First-principles data

Task: estimate the HSE result for an Al–As defect pair (Al_Si–As_Si) in α-quartz SiO2 (charge -1, spin 1/2, about C1 symmetry, nucleus: O with 1 Si at 1.61 Å and 1 As at 1.75 Å, 1.75 Å from the atom with the most spin) (remark: this charge is never the stable one).
Answer: net p spin on the atom (in its PAW sphere) 0.032 electrons